r2SCAN ΔSCF predicts that an O atom (of a hydroxyl; neighbours Ga at 2.15 Å (which has 5 O), In at 2.16 Å (5 O); H at 0.967 Å; 0.97 Å from the defect) at interstitial H (charge +1; as a hydroxyl; nearest metals Ga at 2.6 Å, In at 2.6 Å, In at 2.6 Å, In at 3.0 Å and Zn at 3.2 Å) in In-Ga-Zn oxide (amorphous, 3:1:1 metal atomic ratio) (remark: a learned potential made the glass; without the cell's charged background, about 0.2 eV higher per unit of positive charge) has an oxygen 1s core-level binding energy minus its mean value in the film without defects of 1.97 eV.
a collision-limit estimate on ωB97M-V//PBE0-D3(BJ) gives the gas-phase reaction GaH2(OSiMe3) → GaH2 + OSiMe3 (remark: not checked against measurements) an upper-bound log10 k(p→∞) at 200 °C, with k in s⁻¹ of -32.3, an upper-bound log10 k(p→∞) at 300 °C, with k in s⁻¹ of -23.5 and an upper-bound log10 k(p→∞) at 400 °C, with k in s⁻¹ of -17.2.
transition-state theory on ωB97M-V//r2SCAN+rVV10 (no better than guessing on published processes) gives the initial uptake of HfCl4 after the inhibitor (dimethylamino)trimethylsilane (100 Pa; a full layer wherever it stays) on Si0.5Ge0.5(100)-(2×1), with one H on each dimer atom versus amorphous SiO2 with 4.1 OH per nm² (precursor at 10 Pa) (remark: r2SCAN+rVV10 missed its lab check on sticking probabilities; first steps on ideal surfaces, not a film's selectivity; one patch of a glass that a learned potential made; the limits are for a further step that takes 1 s or no time; the slab has a lower form; this approach missed its lab check on selectivity; uptake on SiO2 may be too high) a lower bound on the uptake rate ratio of hydrogen-terminated SiGe to SiO2 at 150 °C (in orders of magnitude) of -4.8, a lower bound on the uptake rate ratio of hydrogen-terminated SiGe to SiO2 at 250 °C (in orders of magnitude) of -3.6, an upper bound on log10 of the uptake rate ratio of H-terminated SiGe to SiO2 at 150 °C of -1.3 and an upper bound on log10 of the uptake rate ratio of H-terminated SiGe to SiO2 at 250 °C of -0.9.
HSE gives C on O's site next to interstitial H in monoclinic ZrO2 [P21/c] (in its lowest form at each charge) (remark: not checked against measurements) a lowest principal elastic dipole moment at charge +3 and E_F = E_v (positive sign: defect expands the lattice) of 1.9 eV, an intermediate principal value of the force dipole tensor (elastic dipole, positive for dilation of the crystal) in the +3 charge state, E_F at the valence band top of 10.9 eV and a highest elastic dipole principal value for the defect with charge +3, Fermi level at the top of the valence band (expansion positive) of 17.5 eV.